{"formula": "AuCu2Mg", "sg": "#139", "xc": "r²SCAN", "energy of formation [eV/atom]": -0.21}
{"formula": "CdPb4S2SeTe2", "sg": "#12", "xc": "r²SCAN", "energy of formation [eV/atom]": -0.58}
{"formula": "HfSeTe", "sg": "F-43m", "xc": "MS2", "remark": "doubtful: it includes the strain energy of another functional's geometry", "energy of formation [eV/atom]": -1.06}
{"formula": "AuPd4Sn", "sg": "#12", "xc": "GGA-PBEsol", "energy of formation [eV/atom]": -0.36}
{"formula": "La5YAg4", "sg": "P4/mmm", "xc": "optB88-vdW", "remark": "doubtful: it includes the strain energy of another functional's geometry", "energy of formation [eV/atom]": -0.22}
{"formula": "TaPtGe", "sg": "Pnma", "xc": "HSE", "energy of formation [eV/atom]": -0.57}
{"formula": "Ag2SiTe3", "sg": "#36", "xc": "GGA-PBEsol", "energy of formation [eV/atom]": -0.02}
{"formula": "Cd4MgS3TeSe", "sg": "Cm", "xc": "HSE", "energy of formation [eV/atom]": -0.82}
{"formula": "Ba2SSe3", "sg": "#1", "xc": "GGA-PBEsol", "energy of formation [eV/atom]": -1.43}
{"formula": "NbO10Ta3", "sg": "#6", "xc": "MACE-MPA-0 (machine-learned potential)", "energy of formation [eV/atom]": -2.89}
{"formula": "Ni2Pd4SnSr2", "sg": "#5", "xc": "r²SCAN", "energy of formation [eV/atom]": -0.37}
{"formula": "AgF6Ru", "sg": "#163", "xc": "HSE", "energy of formation [eV/atom]": -1.76}
{"formula": "AgAuLa3", "sg": "#63", "xc": "BEEF-vdW", "energy of formation [eV/atom]": -0.42}
{"formula": "CoMn3", "sg": "#123", "xc": "SevenNet-l3i5 (machine-learned potential)", "remark": "doubtful: it relaxed to a cell whose proportions differ from the given one's by over 8%", "energy of formation [eV/atom]": 0.00}
{"formula": "O8Sr3V2", "sg": "#166", "xc": "WC", "remark": "doubtful: it includes the strain energy of another functional's geometry", "energy of formation [eV/atom]": -2.93}
{"formula": "HfLiN3Zr", "sg": "#12", "xc": "RPA@r2SCAN", "energy of formation [eV/atom]": -1.57}
{"formula": "Hf2Se10TiZr2", "sg": "#8", "case": "sheet, 1 layer", "xc": "rVV10", "energy of formation [eV/atom]": -1.14}
{"formula": "AsPSr2Zn", "sg": "#36", "xc": "PET-OMat-S (machine-learned potential)", "energy of formation [eV/atom]": -0.96}
{"formula": "V5Pd", "sg": "C2/m", "xc": "GGA-PBEsol", "energy of formation [eV/atom]": -0.13}
{"formula": "Ir4Mo5Ni", "sg": "#123", "xc": "SevenNet-0 (machine-learned potential)", "energy of formation [eV/atom]": -0.29}
{"formula": "Fe2AgS3", "sg": "Cmce", "xc": "GGA-PBEsol", "energy of formation [eV/atom]": -0.35}
{"formula": "AuInLaPd", "sg": "#160", "xc": "PET-MAD-S 1.6 (machine-learned potential)", "energy of formation [eV/atom]": -0.80}
{"formula": "Au5BiS4", "sg": "#2", "xc": "PET-MAD-S 1.6 (machine-learned potential)", "energy of formation [eV/atom]": -0.11}
{"formula": "Cr2F8MnZn", "sg": "#12", "xc": "r2SCAN+rVV10", "remark": "not the ground state; doubtful: it includes the strain energy of another functional's geometry", "energy of formation [eV/atom]": -2.73}
{"formula": "Al2S2Se", "sg": "#12", "xc": "r2SCAN+D3(BJ)", "energy of formation [eV/atom]": -1.17}
{"formula": "Sc5SiTe4", "sg": "#87", "xc": "DFT-LDA", "remark": "doubtful: it includes the strain energy of another functional's geometry", "energy of formation [eV/atom]": -1.18}
{"formula": "Hf3Ni2Zn9", "sg": "#71", "xc": "PET-OMat-S (machine-learned potential)", "energy of formation [eV/atom]": -0.23}
{"formula": "C5Hf4Ti4", "sg": "#160", "xc": "HSE", "energy of formation [eV/atom]": -0.85}
{"formula": "InRh2Ta2", "sg": "#139", "xc": "HSE", "remark": "doubtful: it includes the strain energy of another functional's geometry", "energy of formation [eV/atom]": -0.61}
{"formula": "Bi2FeSc3Zr3", "sg": "#189", "xc": "r2SCAN+rVV10", "energy of formation [eV/atom]": -0.39}
{"formula": "Au3Pd4Sn", "sg": "#139", "xc": "HSE", "remark": "doubtful: it includes the strain energy of another functional's geometry", "energy of formation [eV/atom]": -0.38}
{"formula": "Co2ZrGe2", "sg": "I4/mmm", "xc": "r²SCAN", "energy of formation [eV/atom]": -0.43}